{"formula": "Pd5Au2Ag", "sg": "Pbam", "case": "neutral Ag-on-Au antisite, 32-atom cell, from the pure elements", "xc": "r²SCAN", "ΔE_f [eV]": 0.12}
{"formula": "rock salt NpS", "xc": "LDA+U", "mean atomic volume [Å³ per atom]": 20.9}
{"formula": "Mg4In3(0001) surface", "sg": "P63/m, no. 176", "case": "d_slab = 13.2 Å", "xc": "GGA-PBEsol", "surface energy per unit area [J m-2]": 0.49}
{"formula": "ordered YOBr0.5I0.5", "sg": "P4mm, no. 99", "case": "neutral vacancy on the Br sublattice (VBr), 48-atom supercell", "xc": "rVV10", "calculated max. energy gap near E_F [eV]": 2.209, "calculated HOMO-LUMO energy gap ΔE_HL [eV]": 0.366}